First-principles data

TiCoCu (space group I4mm), (001) in-plane biaxial strain of +1.6% by EAM (force field) (remark: doubtful: it relaxed to a cell whose proportions differ from the given one's by over 8%) → E(ε) − E(0) 1.524 meV per atom, mean biaxial stress (tension positive) 1.197 GPa
Sn4S3Te (space group Amm2), (100) in-plane biaxial strain of +0.8% by AM05 → E(ε) − E(0) 0.994 meV per atom, mean biaxial stress (tension positive) 0.712 GPa
PbBi2Te2Se2 (space group P2/m), uniaxial [100] strain of -3% by rev-vdW-DF2 → E(ε) − E(0) 4.138 meV per atom, uniaxial normal stress (compression negative) -1.345 GPa
CdMgZn3O5 (space group P1), uniaxial [010] strain of +1.2% by r²SCAN → E(ε) − E(0) 0.574 meV per atom, uniaxial normal stress (compression negative) 1.257 GPa
SnSSe (space group P63mc), (0001) in-plane biaxial strain of +1% by rev-vdW-DF2 → E(ε) − E(0) 1.839 meV per atom, mean biaxial stress (tension positive) 1.210 GPa
Pt5InGe (space group P4/mmm), (001) in-plane biaxial strain of +0.75% by MACE-MPA-0 (machine-learned potential) → E(ε) − E(0) 1.260 meV per atom, mean biaxial stress (tension positive) 1.587 GPa
TaNbZn4Tl2 (space group P4/mmm), -1% biaxial strain in the (110) plane by PET-OMat-S (machine-learned potential) → E(ε) − E(0) 2.151 meV per atom, mean biaxial stress (tension positive) -2.011 GPa
Al2Te3 (space group I41md), +1.2% uniaxial strain along [110] by r²SCAN → E(ε) − E(0) 0.287 meV per atom, uniaxial normal stress (compression negative) 0.227 GPa
C20H16Br2 (space group P-1), (001) in-plane biaxial strain of +1.5% by r2SCAN+D3(BJ) → E(ε) − E(0) 0.201 meV per atom, mean biaxial stress (tension positive) 0.246 GPa
SC16 GaAs (space group Pa-3), -1.5% uniaxial strain along [111] by PET-MAD-S 1.6 (machine-learned potential) → E(ε) − E(0) 1.708 meV per atom, uniaxial normal stress (compression negative) -1.754 GPa
Ag2HfS2Se (space group C2/m), uniaxial [010] strain of -2% by GGA-PBEsol → E(ε) − E(0) 1.775 meV per atom, uniaxial normal stress (compression negative) -1.292 GPa
Fe2Co5Ni (space group I4/mmm), -1% uniaxial strain along [001] by EAM (force field) → E(ε) − E(0) 0.103 meV per atom, uniaxial normal stress (compression negative) -0.483 GPa
wurtzite InSb (space group P63mc), -2.4% uniaxial strain along [0001] by SCAN → E(ε) − E(0) 5.879 meV per atom, uniaxial normal stress (compression negative) -2.026 GPa
Cs2Hg2Br2I3Cl (space group Pm), uniaxial [001] strain of +0.8% by GGA-PBEsol → E(ε) − E(0) 0.008 meV per atom, uniaxial normal stress (compression negative) 0.035 GPa
Ag2PdO2 (space group Immm), (010) in-plane biaxial strain of -2% by GGA-PBEsol → E(ε) − E(0) 5.471 meV per atom, mean biaxial stress (tension positive) -3.259 GPa
Ta2Nb5 (space group I4/mmm), (001) in-plane biaxial strain of -1% by PET-MAD-S 1.6 (machine-learned potential) → E(ε) − E(0) 1.162 meV per atom, mean biaxial stress (tension positive) -1.064 GPa
La4Sc4Ge4CN (space group Cmmm), uniaxial [100] strain of +0.8% by PET-OMat-S (machine-learned potential) → E(ε) − E(0) 0.758 meV per atom, uniaxial normal stress (compression negative) 1.327 GPa
Mn2C (space group Pnnm), uniaxial [010] strain of +0.8% by MACE-MPA-0 (machine-learned potential) → E(ε) − E(0) 0.370 meV per atom, uniaxial normal stress (compression negative) 1.561 GPa
Li2MnCl4 (space group I-42m), (001) in-plane biaxial strain of +2.4%, no out-of-plane cell relaxation by MACE-MPA-0 (machine-learned potential) → E(ε) − E(0) 2.146 meV per atom, mean biaxial stress (tension positive) 0.533 GPa
Co4Cu5Ni (space group P2/m), uniaxial [100] strain of -0.8% by EAM (force field) → E(ε) − E(0) 0.390 meV per atom, uniaxial normal stress (compression negative) -1.372 GPa
InAlS3 (space group P63/mmc), (10-10) in-plane biaxial strain of +1% by GGA-PBEsol → E(ε) − E(0) 1.427 meV per atom, mean biaxial stress (tension positive) 1.159 GPa
CrMn2Co (space group Fm-3m), (110) in-plane biaxial strain of +1.6% by PET-OMat-S (machine-learned potential) → E(ε) − E(0) 5.631 meV per atom, mean biaxial stress (tension positive) 4.715 GPa
HfGeN2O (space group Cc), (001) in-plane biaxial strain of -0.5% by r²SCAN → E(ε) − E(0) 0.587 meV per atom, mean biaxial stress (tension positive) -0.875 GPa
Ga3Al2N4P (space group R3m), uniaxial [0001] strain of +1.2% by PET-OMAD-S (machine-learned potential) → E(ε) − E(0) 1.620 meV per atom, uniaxial normal stress (compression negative) 3.424 GPa
In4Te2SeS (space group R3m), (0001) in-plane biaxial strain of +2.25% by rVV10 → E(ε) − E(0) 5.538 meV per atom, mean biaxial stress (tension positive) 1.145 GPa
CdIn2SiO6 (space group R3), uniaxially strained by +4.5% along [0001], zero transverse strain by r²SCAN → E(ε) − E(0) 17.09 meV per atom, uniaxial normal stress (compression negative) 11.02 GPa
A15 trimolybdenum silicide (space group Pm-3n), uniaxial [001] strain of -3% by r²SCAN → E(ε) − E(0) 19.75 meV per atom, uniaxial normal stress (compression negative) -14.77 GPa
Nb4V2Mo3 (space group P-3m1), (0001) in-plane biaxial strain of -1% by r²SCAN (remark: doubtful) → E(ε) − E(0) 1.924 meV per atom
GaAl3As4 (space group R3m), -3% biaxial strain in the (0001) plane by CHGNet 0.3.0 (machine-learned potential) → E(ε) − E(0) 6.105 meV per atom, mean biaxial stress (tension positive) -1.286 GPa
SnS (space group Imm2), +1% uniaxial strain along [001] by vdW-DF3-opt1 → E(ε) − E(0) 0.438 meV per atom, uniaxial normal stress (compression negative) 0.603 GPa
Rb2AgBiBr6 (space group Fm-3m), uniaxially strained by +2% along [111], zero transverse strain by GGA-PBEsol → E(ε) − E(0) 1.302 meV per atom, uniaxial normal stress (compression negative) 0.658 GPa
Ba3Ti2O7 (space group Imm2), (010) in-plane biaxial strain of -3%, no out-of-plane cell relaxation by GGA-PBEsol → E(ε) − E(0) 27.51 meV per atom, mean biaxial stress (tension positive) -11.47 GPa